Calculated properties

The band of the symmetric C-H stretch of CH2 bonded to two C (one mode per cell) at the reacting site after the step O-H* + Ru(EtCp)(dmpd) → O-Ru(EtCp)* + Hdmpd (dmpd = 2,4-dimethylpentadienyl) on α-cristobalite SiO2(101) surface with 4.9 single silanol groups per nm² (1.6 nm² surface cell) was studied in rev-vdW-DF2 (remark: the product may have lower forms), where its mean length of the bonds involved in the stretch equals 1.108 angstrom.

The band of the antisymmetric N-H stretch of weakly hydrogen-bonded NH2 bonded to Si (2 modes per cell) at the reacting site before the step N-H* + SiH3(NiPr2) → N-SiH3* + HNiPr2 on (0001) face of beta-Si3N4 carrying 6.0 NH2 sites and 6.0 NH sites per nm² (1.5 nm² surface cell) was studied in GGA-PBEsol, where its mean length of the bonds involved in the stretch equals 1.023 angstrom.

Within r2SCAN+rVV10, the band of the symmetric C-H stretch of CH3 bonded to C (one mode per cell) at the reacting site after the step O-H* + ZnEt2 → O-ZnEt* + C2H6 on hydroxylated monoclinic HfO2(-111), with 2.3 terminal OH and 2.3 bridging OH per nm² (1.3 nm² cell) (remark: the product may have lower forms) is found to have a mean length of the bonds involved in the stretch of 1.098 angstrom and a bond-parallel Cartesian force constant k∥ between the two bonded atoms of 28.5 eV/Å².

Within rev-vdW-DF2, the band of the N-C stretch of CH3 bonded to N (mixed with the C-C stretch of CH3 bonded to C; the lower in wavenumber of 2 such; 3 modes per cell) at the reacting site after the step O-H* + Hf(NEtMe)4 → O-Hf(NEtMe)3* + HNEtMe on Si(100)-(2×1), with one OH and one H on each dimer, and every OH on the same side of the row (1.2 nm² cell) (remark: the product may have lower forms) is found to have a mean length of the bonds involved in the stretch of 1.459 angstrom.

Within GGA-PBEsol, the band of the O-H stretch of OH bonded to Ge (4 modes per cell) at the reacting site before the step O-H* + SiMe3(NMe2) → O-SiMe3* + HNMe2 on Ge(100)-2×1 saturated with one OH and one H per dimer (OH groups aligned on one side of the row) (1.3 nm² surface cell) is found to have a mean length of the bonds involved in the stretch of 0.976 angstrom.

The band of the Si-Si stretch of SiH2 bonded to Si (one mode per cell) at the reacting site after the step Si2H6(g) → Si2H5* + H* (at the two atoms of one dimer (bare Si and bare Si)) on clean Si0.75Ge0.25(001)-2×1 (2.4 nm² surface cell) was studied in rev-vdW-DF2 (remark: the product may have lower forms), where its mean length of the bonds involved in the stretch equals 2.360 angstrom.

Within GGA-PBEsol, the band of the Al-N stretch of NH2 bonded to Al (mixed with the motion of the slab's own bonds; one mode per cell) at the reacting site after the step N-H* + SiMe3(NMe2) → N-SiMe3* + HNMe2 on AlN(10-10) surface with each top-layer Al capped by one NH2 and each top-layer N by one H (0.9 nm² surface cell) (remark: the product may have lower forms) is found to have a mean length of the bonds involved in the stretch of 1.840 angstrom.

Within GGA-PBEsol, the band of the O-H stretch of weakly hydrogen-bonded OH bonded to three Mg (one mode per cell) at the reacting site after the step O-H* + MoO2Cl2 → O-MoO2Cl* + HCl on hydroxylated MgO(111), with 13.1 bridging OH per nm² (0.9 nm² surface cell) (remark: the product may have lower forms) is found to have a mean length of the bonds involved in the stretch of 0.974 angstrom.

The band of the symmetric Mo-F stretch of F bonded to three Mo (one mode per cell) at the reacting site before the step F* + H* → HF (earlier: HF dissociates at a bond to H) on bare molybdenum (110) substrate (1.1 nm² surface cell) was studied in rev-vdW-DF2, where its mean length of the bonds involved in the stretch equals 2.227 angstrom.

Within GGA-PBEsol, the band of the Ga-O stretch of OH bonded to Ga (mixed with the torsion of OH bonded to Ga; motion of the slab's own bonds; 10 modes per cell) on OH/H2O-terminated GaN(0001) (3:1 ratio, all surface Ga atoms capped) (1.0 nm² surface cell) (remark: the slab has an unscreened polarization field) is found to have a mean length of the bonds involved in the stretch of 1.857 angstrom.

Within r2SCAN+rVV10, the band of the Mo-O stretch of OH bonded to Mo and Zn (mixed with the skeletal bend at Zn bonded to four O; bend of OH bonded to three Zn; one mode per cell) at the reacting site after the step O-H* + MoO2Cl2 → O-MoO2Cl* + HCl on hydroxyl-covered wurtzite-type ZnO(0001) with 5.6 bridged OH groups per nm² (1.1 nm² surface cell) (remark: the slab has an unscreened polarization field; the product may have lower forms) is found to have a mean length of the bonds involved in the stretch of 2.041 angstrom, a bond-parallel Cartesian force constant k∥ between the two bonded atoms of 8.6 eV/Å² and a contribution of the assigned motion to the band of 38 %.

Within GGA-PBEsol, the band of the Si-H stretch of SiH bonded to Ge and two Si (mixed with the Si-H stretch of SiH bonded to two Ge and Si; one mode per cell) on H:Si0.5Ge0.5(100)-2×1 with both atoms of every dimer singly H-terminated (1.2 nm² surface cell) (remark: one random arrangement of the alloy) is found to have a mean length of the bonds involved in the stretch of 1.507 angstrom.

The band of the Mo-Cl stretch of Cl bonded to Mo (mixed with the skeletal bend at Mo bonded to C, Cl and two O; one mode per cell) at the reacting site after the step C-H* + MoO2Cl2 → C-MoO2Cl* + HCl on H-passivated diamond(111) with a single H on each top-layer C (0.9 nm² surface cell) was studied in rev-vdW-DF2 (remark: the product may have lower forms), where its mean length of the bonds involved in the stretch equals 2.289 angstrom.

The band of the Hf-O stretch of O bonded to two Al and Hf (mixed with the skeletal bend at Al bonded to six O; Al-O stretch of O bonded to two Al and Hf; one mode per cell) at the reacting site after the step O-H* + HfI4 → O-HfI3* + HI on hydroxyl-covered (0001) face of alpha-Al2O3 with 15.3 bridged OH groups/nm² (1.4 nm² surface cell) was studied in GGA-PBEsol (remark: the product may have lower forms), where its mean length of the bonds involved in the stretch equals 1.951 angstrom.

Within r2SCAN+rVV10, the band of the symmetric C-H stretch of CH3 bonded to C (one mode per cell) at the reacting site after the step EtSH → SEt* + H* (EtSH dissociates at a bond to H) on bare cobalt (0001) substrate (0.8 nm² surface cell) (remark: the product may have lower forms) is found to have a mean length of the bonds involved in the stretch of 1.094 angstrom and a bond-parallel Cartesian force constant k∥ between the two bonded atoms of 29.5 eV/Å².